Computed values

HISS predicts that a complex of a substitutional Al impurity at the Ga site and interstitial O in InGaZnO₄ (space group P2/m, #10) (cation-ordered structure, total magnetic moment 1 μB for q = -1 and 0 μB for q = -2, metastable configuration at q = -2) (remark: one charge is never the lowest (negative U); the pair isn't bound at some charges; one vibration describes it poorly; such barriers missed their lab check, and real ones can be far lower) has a classical capture barrier from the configuration-coordinate curves (electron capture at charge -1) of 0.19 eV, a Marcus capture barrier (electron capture at charge -1) of 0.07 eV and a Marcus capture barrier (hole capture at charge -2) of 0.16 eV.
DFT-r2SCAN predicts that IrSi (space group Pnma, #62) (MnP-type, b < a < c, uniaxial tension along [010], all other stress components relaxed) has a distance between the Ir-Si neighbours that the load stretches most (at 0% tensile strain) of 2.554 Å, a distance between the Ir-Si neighbours that the load stretches most (at 1% tensile strain) of 2.558 Å, a distance between the Ir-Si neighbours that the load stretches most (at 2.5% tensile strain) of 2.568 Å, a distance between the Ir-Si neighbours that the load stretches most (at 5% tensile strain) of 2.587 Å, a distance between the Ir-Si neighbours that the load stretches most (at 7.5% tensile strain) of 2.606 Å and a distance between the Ir-Si neighbours that the load stretches most (at 10% tensile strain) of 2.624 Å.
DFT-PBEsol gives the band of the symmetric N-H stretch of NH2 bonded to two Ru (2 modes per cell) at the reacting site after the step N2H4 → NH2* + NH2* (N2H4 dissociates at its N-N bond) on bare Ru(0001) (1.0 nm² cell) (remark: the product may have lower forms) a mean length of the stretching bonds of 1.027 Å.
HSE06 at r²SCAN's lattice gives a complex of a C antisite on the Si site and a vacancy on the Si sublattice in 4H-SiC (4H polytype, charge -2, Cs symmetry, local vibrational mode: the highest of 4 found about its light atoms, mostly of atoms other than the defect's C, in a phonon gap) (remark: its lab check passed, but had no case like this; the ground state's spin is unsure; further local modes may be missing) a harmonic wavenumber of 729 cm-1.
r²SCAN+rVV10 gives the reaction PH2C(CH3)3(g) → PHC(CH3)3* + H* (dissociative adsorption; PHC(CH3)3 goes to the Ga atom and H to the P atom) at the two atoms of one dimer (bare Ga and bare P) on clean GaP(001)-(2×4) mixed-dimer reconstruction (simulation box cross-sectional area: 2.36 nm2) a zero-point correction to the activation barrier (from the adsorbed state) of -0.12 eV, a zero-point correction to the transition-state energy (relative to the separated reactants) of -0.09 eV, a zero-point correction to the adsorption energy before reaction of 0.03 eV and a zero-point correction to the reaction energy (from the separated reactants to the product) of -0.01 eV.
PBEsol ΔSCF on r²SCAN+rVV10 geometries predicts that an O atom (in C6H15O3Si; bonded to C and Si, and to Hf of the surface; O-C 1.49 Å, O-Si 1.70 Å, O-surface Hf 2.26 Å) of reacted Si(OEt)4 (split into C6H15O3Si (on Hf and O) and C2H5O (on Hf)) on bare (001) surface of monoclinic HfO₂ (adsorbed at an areal density of 0.95/nm²) (remark: its lab check passed, but had no case like this; the surface is metastable, as it has a lower form; other products may be lower) has a core-level O 1s binding energy (from the vacuum level of the adsorbate-free surface, calibrated to one measured line) of 539.44 eV and a core-level O 1s binding-energy shift (relative to the substrate's own line) of 3.25 eV.
LAK on r²SCAN geometries gives a Zn atom (bonded to 5 O at 1.98 to 2.12 Å) in amorphous gallium-zinc oxide (1:1 Ga:Zn) (melt-quench model no. 4, without defects) (remark: such values missed their lab check; a learned potential made the glass) a quadrupole coupling C_Q of ⁶⁷Zn of 18.5 MHz.
DFT-r2SCAN predicts that an O atom (bonded to 3 In and 1 Ga; 2.25 Å from the defect) at an O vacancy (charge +2; the missing O was bonded to 1 In and 2 Ga; nearest metals Ga at 1.7 Å, Ga at 2.2 Å, In at 2.3 Å, Zn at 3.1 Å and In at 3.3 Å) in amorphous In-Ga-Zn-O (In:Ga:Zn = 2:1:1) (remark: such values missed their lab check; a learned potential made the glass; includes a lasting rearrangement of the glass; the sign means little, as η is near 1) has a quadrupole coupling C_Q of ¹⁷O of -2.98 MHz and a field-gradient asymmetry η of 0.92.